DFT results

| Formula | Space group | Theory | Result |
|---|---|---|---|
| BaGaF$_{6}$ | R$\bar{3}$m | r2SCAN | average Ba Bader charge 1.78 e; average Ga Bader charge 2.20 e; average F Bader charge -0.66 e |
| BaPb$_{8}$As$_{6}$ | R$\bar{3}$ | r²SCAN+rVV10 | average Ba Bader charge 1.30 e; average Pb Bader charge 0.52 e; average As Bader charge -0.91 e |
| YAg$_{3}$Cl$_{6}$ | R$\bar{3}$ | r²SCAN+rVV10 | average Ag Bader charge 0.63 e; average Y Bader charge 2.17 e; average Cl Bader charge -0.68 e |
| K5VO4F2 | Amm2 | r2SCAN | average K Bader charge 0.86 e; average V Bader charge 2.22 e; average O Bader charge -1.19 e; average F Bader charge -0.87 e |
| La6As5 | C2/m | r²SCAN+rVV10 | average La Bader charge 1.51 e; average As Bader charge -1.77 e |
| Cs2Mg(SCN)4·2H2O | C2/c | r²SCAN+rVV10 | average Cs Bader charge 0.86 e; average Mg Bader charge 1.78 e; average C Bader charge 0.50 e; average O Bader charge -1.26 e; average N Bader charge -1.50 e; average H Bader charge 0.61 e |
| Bi$_{14}$WO$_{24}$ | P1 | r2SCAN | average Bi Bader charge 1.92 e; average W Bader charge 2.86 e; average O Bader charge -1.24 e |
| Mg$_{6}$PdSn | P4/mmm | r2SCAN | average Mg Bader charge 1.31 e; average Pd Bader charge -4.85 e; average Sn Bader charge -3.01 e |
| SrPd2In5 | Immm | r2SCAN | average Sr Bader charge 1.42 e; average Pd Bader charge -1.00 e; average In Bader charge 0.11 e |
| Sc3AgC | Pm-3m | r2SCAN | average Sc Bader charge 1.55 e; average Ag Bader charge -2.27 e; average C Bader charge -2.40 e |
| Cu$_{2}$VTe$_{3}$ | C2/m | r2SCAN | average Cu Bader charge 0.15 e; average V Bader charge 1.17 e; average Te Bader charge -0.49 e |
| Eu2BiFeO7 | Imma | r²SCAN+U | average Eu Bader charge 2.06 e; average Bi Bader charge 2.60 e; average Fe Bader charge 1.97 e; average O Bader charge -1.24 e |
| Au2SnSb | P4/mmm | r2SCAN | average Au Bader charge -0.67 e; average Sn Bader charge 0.78 e; average Sb Bader charge 0.56 e |
| PbTeO3 | P41 | r2SCAN | average Pb Bader charge 1.45 e; average Te Bader charge 2.29 e; average O Bader charge -1.24 e |
| Sc$_{2}$IrCu | P4/mmm | r2SCAN | average Sc Bader charge 1.57 e; average Ir Bader charge -2.05 e; average Cu Bader charge -1.08 e |
| LaAu$_{4}$Sn$_{6}$ | I$\bar{4}$2m | r2SCAN | average La Bader charge 1.67 e; average Au Bader charge -1.02 e; average Sn Bader charge 0.40 e |
| Pt$_{6}$CuGa | Fm$\bar{3}$m | r2SCAN | average Pt Bader charge -0.25 e; average Cu Bader charge 0.51 e; average Ga Bader charge 0.99 e |
| Ni5PtSn2 | I4/mmm | r2SCAN | average Ni Bader charge -0.10 e; average Pt Bader charge -0.91 e; average Sn Bader charge 0.71 e |
| Zr$_{3}$ZnS | Cmcm | r2SCAN | average Zr Bader charge 1.16 e; average Zn Bader charge -1.65 e; average S Bader charge -1.83 e |
| NH$_{4}$Cu(HSeO$_{3}$)$_{2}$Cl | Pnma | r²SCAN+U | average N Bader charge -1.17 e; average H Bader charge 0.55 e; average Cu Bader charge 1.26 e; average Se Bader charge 2.10 e; average Cl Bader charge -0.77 e; average O Bader charge -1.14 e |
| TlPb$_{2}$Br$_{5}$ | I4/mcm | r²SCAN+rVV10 | average Tl Bader charge 0.73 e; average Pb Bader charge 1.19 e; average Br Bader charge -0.62 e |
| white tin (Sn) | - | r2SCAN | average Sn Bader charge 0.00 e |
| ScCu3Al2 | P63/mmc | r2SCAN | average Sc Bader charge 1.57 e; average Cu Bader charge -1.39 e; average Al Bader charge 1.30 e |
| HgUBr$_{6}$ | P$\bar{1}$ | r²SCAN+U | average Hg Bader charge 0.79 e; average U Bader charge 2.25 e; average Br Bader charge -0.51 e |